Simulation summary

compound	system	method	remark	surface stress along the 8.81 Å cell edge (tensile positive) [N/m]	surface stress component perpendicular to the 8.81 Å axis (positive in tension) [N/m]	absolute shear surface stress along the 8.81 Å lattice vector [N/m]
a free-standing (101) film of 6 cation layers cut from rutile (P42/mnm) GeO2	2×1 cell, with 2 HF taken up on each face per 46 Å² cell	r2SCAN+rVV10	not checked against measurements	1.53	2.19	0.00